At the rev-vdW-DF2 level, Hf_W defect in a free-standing 2H-WSe2 monolayer (remark: such values missed their lab check) shows a (-1/-2) CTL above the VBM of 1.36 eV, a (-1/-2) CTL below the CBM of 0.24 eV and a (-1/-2) charge transition level relative to the vacuum level of -3.95 eV.
At the r²SCAN level, a pair made of a substitutional In impurity and a substitutional N impurity in c-elemental silicon (charge 0, C3v symmetry, atom: the defect's N, with 3 Si and 1 In as neighbours) shows a single-atom spring constant k_max along the stiffest direction with all other atoms clamped of 13.5 eV/Å², an intermediate principal value of the onsite force-constant tensor Φii (all other atoms clamped) of 13.3 eV/Å² and an on-site force constant along the softest direction (all other atoms fixed) of 7.17 eV/Å².
At the r²SCAN level, an extra Mg atom in fluorosilicate glass (SiOF) with 7% F (charge +2, mean over cells) (remark: the glass is a bond-switching model) shows a Bader atomic charge of Mg at the TS of the hop of 1.80 e, a net spin moment at the migration saddle point of 0 μ_B, a distance between Mg and the closest neighboring atom in the activated state of migration of 1.98 Å and a strain energy of the amorphous host at the migration saddle point of 2.43 eV.
At the transition-state theory on r2SCAN+rVV10 with PBEsol's prefactor level, a single Co adatom on a 1-ML pseudomorphic Ni overlayer on Cu(100) (remark: not checked against measurements; the added element's arrangement is assumed) shows a hopping rate per path in the easiest direction at 25 °C of 0.018 s⁻¹, a hopping rate per path in the easiest direction at 100 °C of 14 s⁻¹, a hopping rate per path in the easiest direction at 250 °C of 28000 s⁻¹ and a hopping rate per path in the easiest direction at 400 °C of 1.8e+06 s⁻¹.